Calculated properties

Compound, Method, Work of adhesion W_adh for rigid separation [J/m²], Interlayer distance [Å], Work function Φ of the contact [eV], Vacuum level shift on adding the 2D layer [eV]
PtTe/1L-MoSe2 junction, r2SCAN+rVV10, 0.341, 3.429, 4.794, 0.042